Computed values

We ran r²SCAN+U on KSrCrO<sub>4</sub> [Pnma] and found that its mean combined spin moment of each Cr atom and the polarization it induces is 1 Bohr magnetons.
When PdSbO<sub>4</sub> [P2/c] is calculated with DFT-r2SCAN, the mean combined spin moment of each Pd atom and the polarization it induces is 1 Bohr magnetons.
We ran DFT-r2SCAN on NiCu [P6<sub>3</sub>/mmc] and found that its mean combined spin moment of each Ni atom and the polarization it induces is 0.36 Bohr magnetons.
We ran r²SCAN+U on BiCrHfO<sub>6</sub> [P4<sub>2</sub>nm] and found that its mean combined spin moment of each Cr atom and the polarization it induces is 3 Bohr magnetons.
We ran DFT-r2SCAN on double perovskite LiBa<sub>2</sub>OsO<sub>6</sub> and found that its mean combined spin moment of each Os atom and the polarization it induces is 0.97 Bohr magnetons.
We ran DFT-r2SCAN on Pd<sub>4</sub>Pt [R-3m] and found that its mean combined spin moment of each Pt atom and the polarization it induces is 0.37 Bohr magnetons.
When VCo<sub>6</sub>Ga [P4/mmm] is calculated with DFT-r2SCAN, the mean combined spin moment of each V atom and the polarization it induces is 1.55 Bohr magnetons.
When K3PdF6 [P21/c] is calculated with DFT-r2SCAN, the mean combined spin moment of each Pd atom and the polarization it induces is 1 Bohr magnetons.
We ran r²SCAN+U on Ca<sub>2</sub>ZnMnO<sub>5</sub> [Cmc2<sub>1</sub>] and found that its mean combined spin moment of each Mn atom and the polarization it induces is 3 Bohr magnetons.
When Rb<sub>3</sub>Cu<sub>2</sub>Cl<sub>7</sub> [Ccce] is calculated with r²SCAN+U+rVV10, the mean combined spin moment of each Cu atom and the polarization it induces is 1 Bohr magnetons.
When Na<sub>3</sub>MnGa<sub>3</sub>O<sub>8</sub> [R-3m] is calculated with r²SCAN+U, the mean combined spin moment of each Mn atom and the polarization it induces is 3 Bohr magnetons.
When Nb<sub>6</sub>AlSn [Pm-3] is calculated with DFT-r2SCAN, the mean combined spin moment of each Nb atom and the polarization it induces is 0.22 Bohr magnetons.
We ran DFT-r2SCAN on TiVPt<sub>2</sub> [P4/mmm] and found that its mean combined spin moment of each V atom and the polarization it induces is 2.14 Bohr magnetons.
When Rb<sub>2</sub>TcClF<sub>5</sub> [I4mm] is calculated with DFT-r2SCAN, the mean combined spin moment of each Tc atom and the polarization it induces is 3 Bohr magnetons.
When CuAl<sub>2</sub>Cr<sub>3</sub>Se<sub>8</sub> [R3m] is calculated with DFT-r2SCAN, the mean combined spin moment of each Cr atom and the polarization it induces is 3 Bohr magnetons.
When CuP<sub>2</sub>O<sub>6</sub> [C2/c] is calculated with r²SCAN+U, the mean combined spin moment of each Cu atom and the polarization it induces is 1 Bohr magnetons.